Simulation summary

## CuLaTe2 (P2_1/c)
r2SCAN+rVV10 shifted to the HSE06 gap results
calculated E_onset − Eg: 0.08 eV
photon energy hν at the 10 per micron onset of direct absorption: 2.04 eV
optical absorption coefficient for vertical transitions at a wavelength of 589 nm: 12 per μm
ideal solar cell efficiency η (thickness L = 0.5 μm, direct absorption): 29.9 %

## GaPdIrHf (I-4m2)
r2SCAN results
shortest Hf–Ir distance: 2.78 Å
shortest Hf–Pd distance: 2.78 Å
shortest Ir–Ga distance: 2.78 Å

## Rh6Th2B (Fm-3m)
r2SCAN results
unscreened plasma energy of the conduction electrons: 5.05 eV
lowest plasmon frequency: 12.63 eV
solar absorptivity of the opaque material: 48 %
daylight transmission at 10 nm thickness: 31 %
absorptive part ε2 of the interband dielectric function averaged from 800 to 2500 nm: 21

## Al6Cu5Mn (Immm)
r2SCAN results
worst-axis resistivity scaling figure of merit ρ0 × λ: 17.3 ×10⁻¹⁶ Ω m²
charge-current spin polarization Pj: 27 %

## Pd8As2Te (C2/m)
r2SCAN results
Te 5s PDOS per atom integrated over occupied states: 1.7
occupied Te 5s band centre relative to EF: -12.55 eV
Te 5p PDOS per atom integrated over occupied states: 4.0
occupied Te 5p band centre relative to EF: -4.95 eV

## Ga2TiSc (P4/mmm)
r2SCAN results
CIE 1976 lightness: 76
redness (a*): 0.00
CIELAB b*: 2
CIELAB chroma C*: 2

## AuPb3 (I-42m)
r2SCAN results
plasma frequency: 3.88 eV
RMS Fermi velocity: 5.93 ×10⁵ m/s
ρ0 × λ: 20.9 ×10⁻¹⁶ Ω m²
ωp,min: 3.38 eV
ħω_p (max): 4.71 eV
product of bulk resistivity and mean free path (ρ0λ) along the optimal axis: 15.2 ×10⁻¹⁶ Ω m²

## BaCl2O8 (Fddd)
r2SCAN results
formation enthalpy: -0.7 eV per atom
experimental value: BaCl2O8 (phase not stated): formation enthalpy -187.93 kcal/mol (solution calorimetry)